Simulation summary

HSE06 run on C5A3 (pentacalcium trialuminate) finished: computed E_gap = 5.99 eV
DD-r²SCANH run on P₄Si₃ in #121 finished: computed E_gap = 1.10 eV
HSE06 run on In₂P₄Sr₃ in #15 finished: computed E_gap = 1.81 eV
r2SCAN run on AgAs₂In₃Te₂ in #115 finished: computed E_gap = 0.00 eV